First-principles data

Sn substituting for Bi in Ba2BiNbO6 [C2/m] (1 in 4) was studied in DFT (PBEsol), where its substitution energy equals -0.05 eV.
Within hybrid DFT (HSE06), As substituting for Ge (4-fold site) in LiLaGe2 [Pnma] (1 in 16) is found to have a substitution energy of -0.35 eV.
Se-site P (site 3 of 4) in Cd2HgSe2Te [Cm] (site fraction 1/12) was studied in DFT (r2SCAN), where its substitution energy equals 1.88 eV.
N-site S in Hf3Zr2C4N [R-3m] (site fraction 1/4) was studied in r2SCAN+rVV10, where its substitution energy equals 1.72 eV.
Te-site Bi (site 2 of 4) in a sheet of TaMoTe4 (site fraction 1/24) was studied in DFT-LDA (remark: doubtful: it includes the strain energy of another functional's geometry), where its substitution energy equals 1.05 eV.
In-site Tl in Sr3InCrO6 [R-3c] (site fraction 1/4) was studied in DFT (r2SCAN) (remark: not the ground state), where its substitution energy equals 2.51 eV.
Within BEEF-vdW, Co on a lattice site in body-centered cubic vanadium metal (site fraction 1/32) (remark: doubtful: it includes the strain energy of another functional's geometry) is found to have a substitution energy of -0.63 eV.
Cu-site Hg in Cu2B2S3Se [C2] (site fraction 1/8) was studied in DFT (PBEsol), where its substitution energy equals 2.66 eV.
P-site S (site 4 of 4) in In3Al3P4As2 [P3m1] (site fraction 1/12) was studied in r2SCAN+D3(BJ) (remark: doubtful: it includes the strain energy of another functional's geometry), where its substitution energy equals 0.29 eV.
Ni-site Pd in HfNi4Au [F-43m] (site fraction 1/16) was studied in DFT-LDA (remark: doubtful: it includes the strain energy of another functional's geometry), where its substitution energy equals 0.17 eV.
W substituting for Ti (next to 8 Ti and 4 Zn) in Ti4AuZn [P4/mmm] (1 in 16) was studied in DFT (r2SCAN), where its substitution energy equals 1.12 eV.
Fe-site Zn in ZrTiFe2Ir2Al2 [P-4m2] (site fraction 1/8) was studied in PET-OMat-S (machine-learned potential), where its substitution energy equals 0.51 eV.
Fe-site Zn in Zr3Fe [P4/mmm] (site fraction 1/8) was studied in DFT (r2SCAN) (remark: doubtful), where its substitution energy equals -0.61 eV.
Ca substituting for Sr in double perovskite Sr2AlTaO6 [Fm-3m] (1 in 8) was studied in DFT-LDA (remark: doubtful: it includes the strain energy of another functional's geometry), where its substitution energy equals 0.35 eV.
Within PET-OMat-S (machine-learned potential), Pd substituting for Si in Si [Ia-3] (1 in 64) is found to have a substitution energy of -0.11 eV.
Within DFT (PBEsol), Ge-site Ga in IrGe2 [Fm-3m] (site fraction 1/16) is found to have a substitution energy of -0.13 eV.
Ge-site Ga (site 4 of 9) in SnGe9Si2 [Cm] (site fraction 1/27) was studied in hybrid DFT (HSE06) (remark: doubtful: it includes the strain energy of another functional's geometry), where its substitution energy equals 0.39 eV.
Within DFT (r2SCAN), S substituting for As in Ba2Ca2As2O [I4/mmm] (1 in 10) is found to have a substitution energy of -0.78 eV.
Within PET-OMat-S (machine-learned potential), Si-site Sn (site 1 of 2) in Hf5Si4 [P41212] (site fraction 1/16) is found to have a substitution energy of 1.66 eV.
As-site Al in PtPd5As [P4/mmm] (site fraction 1/4) was studied in DFT (r2SCAN), where its substitution energy equals -0.77 eV.
Within vdW-DF-cx, Zr-site Hf in Sc3Zr [P-6m2] (site fraction 1/9) (remark: doubtful: it includes the strain energy of another functional's geometry) is found to have a substitution energy of 0.04 eV.
Al-site Fe (11-fold site) in delta-Al3Ni2 (site fraction 1/18) was studied in PET-OMat-S (machine-learned potential), where its substitution energy equals 1.75 eV.
Ag-site Mg (site 1 of 2) in Pt3Ag4 [R3] (site fraction 1/16) was studied in PET-OMAD-S (machine-learned potential), where its substitution energy equals -1.58 eV.
Fe substituting for Co in TaIrCo4 [F-43m] (1 in 16) was studied in DFT (PBEsol), where its substitution energy equals -0.15 eV.
O-site S (site 3 of 3) in Ta2Cr2O11 [R-3m] (site fraction 1/22) was studied in DFT (r2SCAN) (remark: doubtful: it includes the strain energy of another functional's geometry), where its substitution energy equals 2.37 eV.
Within SCAN+rVV10, Ge-site Si in Sr3GeO [Imma] (site fraction 1/8) (remark: doubtful: it includes the strain energy of another functional's geometry) is found to have a substitution energy of 0.48 eV.
I-site Te in TlBr2I [P63/mmc] (site fraction 1/8) was studied in SCAN+rVV10 (remark: doubtful: it includes the strain energy of another functional's geometry), where its substitution energy equals 1.18 eV.
Si-site P (site 4 of 4) in WSi4C5 [R3m] (site fraction 1/16) was studied in optPBE-vdW (remark: doubtful: it includes the strain energy of another functional's geometry), where its substitution energy equals 0.69 eV.
Within r2SCAN+D3(BJ), Se-site P (site 1 of 7) in Cd5Zn2Se7 [Cm] (site fraction 1/21) (remark: doubtful: it includes the strain energy of another functional's geometry) is found to have a substitution energy of 2.23 eV.
Al-site Hg in Au7Al3 [P63mc] (site fraction 1/12) was studied in DFT (r2SCAN), where its substitution energy equals 1.23 eV.
Within TM, Br substituting for O (next to 1 Sn) in Ruddlesden-Popper Ba2SnO4 [I4/mmm] (1 in 20) (remark: doubtful: it includes the strain energy of another functional's geometry) is found to have a substitution energy of 3.41 eV.
Cu-site Zn in TiCoCu [P4/nmm] (site fraction 1/8) was studied in DFT (PBEsol) (remark: doubtful), where its substitution energy equals -0.22 eV.